First-principles data

Calculations on Si substituting for Fe in hcp Fe (P63/mmc) (1 in 36) with PBEsol+DMFT yield a largest lasting moment of a d shell in the paramagnet of 0.438 μB and a largest instantaneous moment of a d shell of 1.864 μB.
Calculations on ordered Zr$_{0.5}$Ti$_{0.5}$B$_2$ (#191) with PBEsol+DMFT yield a largest lasting moment of a d shell in the paramagnet of 0.041 μB, a largest instantaneous moment of a d shell of 1.546 μB and a mass enhancement of the quasiparticles of 1.053.
With PBEsol+DMFT, we obtain for the Nb$_2$O$_2$F$_3$(001) surface (#15) (8.1 Å thin film) a largest lasting moment of a d shell in the paramagnet of 0.437 μB, a largest instantaneous moment of a d shell of 1.440 μB and a mass enhancement of the quasiparticles of 1.402.
With PBEsol+DMFT, we obtain for the (100) surface of TlFeS2 (C2/m) (5.0 Å film) a largest lasting moment of a d shell in the paramagnet of 1.466 μB and a largest instantaneous moment of a d shell of 2.236 μB.
With PBEsol+DMFT, we obtain for Al$_2$Ti$_3$ (#166) a largest lasting moment of a d shell in the paramagnet of 0.341 μB and a largest instantaneous moment of a d shell of 1.681 μB.
With PBEsol+DMFT, we obtain for FeMn$_3$B$_4$ (#7) a largest lasting moment of a d shell in the paramagnet of 1.287 μB, a largest instantaneous moment of a d shell of 2.220 μB and a mass enhancement of the quasiparticles of 2.769.
Calculations on VNiPtSi3 (I212121) with PBEsol+DMFT yield a largest lasting moment of a d shell in the paramagnet of 0.750 μB, a largest instantaneous moment of a d shell of 2.033 μB and a mass enhancement of the quasiparticles of 1.503.
Calculations on the $\mathrm{La_{Nb}}$ defect in cubic perovskite NbBaO$_3$ (sublattice concentration 1/7) with PBEsol+DMFT yield a largest lasting moment of a d shell in the paramagnet of 0.169 μB and a largest instantaneous moment of a d shell of 1.462 μB.
With PBEsol+DMFT, we obtain for the (110) surface of RuIr5 (P4/mmm) (3.8 Å film) a largest lasting moment of a d shell in the paramagnet of 0.335 μB, a largest instantaneous moment of a d shell of 1.642 μB and a mass enhancement of the quasiparticles of 1.063.
With PBEsol+DMFT, we obtain for a neutral O vacancy (next to 1 Sb) in Ba4NiSbO8 (Cmmm) (28-atom cell) a largest lasting moment of a d shell in the paramagnet of 1.706 μB and a largest instantaneous moment of a d shell of 1.802 μB.
Calculations on the $\mathrm{Vac_{Ti}}$[0] defect (13-fold site) in PtTi$_6$Ge$_2$ (#189) (calculated in a cell of 27 atoms) with PBEsol+DMFT yield a largest lasting moment of a d shell in the paramagnet of 0.267 μB and a largest instantaneous moment of a d shell of 1.671 μB.
With PBEsol+DMFT, we obtain for MoRh$_2$O$_6$ (#136) a largest lasting moment of a d shell in the paramagnet of 0.000 μB and a largest instantaneous moment of a d shell of 1.519 μB.
With PBEsol+DMFT, we obtain for the $\mathrm{Sb_{S}}$ defect (site 2 of 4) in ordered TaW$_{0.5}$Mo$_{0.5}$S$_4$ (#187) (12.5% Sb doping) a largest lasting moment of a d shell in the paramagnet of 0.030 μB and a largest instantaneous moment of a d shell of 1.740 μB.
With PBEsol+DMFT, we obtain for VSiO3 (C2/c) (remark: not the ground state) a largest lasting moment of a d shell in the paramagnet of 2.955 μB and a largest instantaneous moment of a d shell of 3.011 μB.
With PBEsol+DMFT, we obtain for the $\mathrm{P_{N}}$ defect in FeBa$_3$N$_3$ (#176) (sublattice concentration 1/12) a largest lasting moment of a d shell in the paramagnet of 2.244 μB and a largest instantaneous moment of a d shell of 2.586 μB.
With PBEsol+DMFT, we obtain for PdLaGeN (#129) a largest lasting moment of a d shell in the paramagnet of 0.013 μB, a largest instantaneous moment of a d shell of 0.738 μB and a mass enhancement of the quasiparticles of 1.011.